Within r2SCAN, the antiphase boundary on (1 1 0) with displacement vector 1/2[1 -1 0] in L12 Al3Lu is found to have an excess volume per area of 0.20 Å, a shortest Al-Al distance of 2.84 Å, a shortest Al-Lu distance of 2.89 Å and a shortest Lu-Lu distance of 3.23 Å. the asymmetric 27.8° grain boundary (2 -8 7)/(-10 4 1) (Σ13) in CsCl-type RuAl was studied in r2SCAN (remark: a lower structure may exist), where its excess volume per area equals 0.34 Å, its shortest Al-Al distance equals 2.47 Å, its shortest Al-Ru distance equals 2.37 Å and its shortest Ru-Ru distance equals 2.49 Å. the antiphase boundary on (1 0 0) with displacement vector 1/3[0 0 1] in C11b WSi2 was studied in r2SCAN, where its excess volume per area equals 0.12 Å, its shortest Si-Si distance equals 2.54 Å, its shortest Si-W distance equals 2.48 Å and its shortest W-W distance equals 3.00 Å. the intrinsic stacking fault on (1 1 1) with displacement vector 1/6[1 1 -2] in fcc Au was studied in r2SCAN, where its excess volume per area equals 0.05 Å and its shortest Au-Au distance equals 2.91 Å. the asymmetrical tilt boundary (0 1 -1)/(1 5 -6) in face-centered cubic copper, tilt axis [111], misorientation 8.9° was studied in r2SCAN (remark: a lower structure may exist; may depend on the cell's size), where its excess volume per area equals 0.16 Å and its shortest Cu-Cu distance equals 2.28 Å. the a fault with a vector of about [0.32 -0.5 0.18], which began as the Al-rich antiphase boundary on (1 0 1) with displacement vector 1/2[1 -1 0] in L12 Al3Sc was studied in r2SCAN (remark: it slid to another displacement vector as it relaxed), where its excess volume per area (against the perfect crystal with as many atoms) equals 0.06 Å, its shortest Al-Al distance equals 2.60 Å, its shortest Al-Sc distance equals 2.85 Å and its shortest Sc-Sc distance equals 4.08 Å. Within r2SCAN, the asymmetric 21.8° grain boundary (1 -5 3)/(1 -17 5) (Σ21) in fluorite NiSi2 is found to have an excess volume per area of 0.26 Å, a shortest Si-Si distance of 2.23 Å, a shortest Si-Ni distance of 2.20 Å and a shortest Ni-Ni distance of 2.44 Å. Within r2SCAN, the non-symmetric 81° grain boundary on (-5 -3 -2)_1/(1 -3 6)_2 in RhSi of the MnP type is found to have an excess volume per area of 0.18 Å, a shortest Si-Si distance of 2.41 Å, a shortest Si-Rh distance of 2.27 Å and a shortest Rh-Rh distance of 2.72 Å. Within r2SCAN, the asymmetric 48.6° grain boundary (2 -5 0)/(-14 -1 8) (Σ87) in fluorite CoSi2 (remark: without spin, though a magnetic state lies lower) is found to have an excess volume per area of 0.15 Å, a shortest Si-Si distance of 2.30 Å, a shortest Si-Co distance of 2.17 Å and a shortest Co-Co distance of 2.48 Å. Within r2SCAN, the Al-rich planar antiphase boundary with habit plane (1 1 1) and shift vector 1/2[1 -1 1] in NiAl with the CsCl structure is found to have an excess volume per area (against the perfect crystal with as many atoms) of 0.24 Å, a shortest Al-Al distance of 2.63 Å, a shortest Al-Ni distance of 2.40 Å and a shortest Ni-Ni distance of 2.57 Å. the non-symmetric 95° grain boundary on (-1 -1 0)_1/(-1 0 1)_2 in TiSi of the FeB type was studied in r2SCAN (remark: may depend on the cell's size), where its excess volume per area equals 0.20 Å, its shortest Si-Si distance equals 2.30 Å, its shortest Si-Ti distance equals 2.43 Å and its shortest Ti-Ti distance equals 2.76 Å. the non-symmetric 44° grain boundary on (0 1 -3)_1/(0 2 -1)_2 in NiSi of the MnP type was studied in r2SCAN, where its excess volume per area equals 0.07 Å, its shortest Si-Si distance equals 2.37 Å, its shortest Si-Ni distance equals 2.21 Å and its shortest Ni-Ni distance equals 2.51 Å.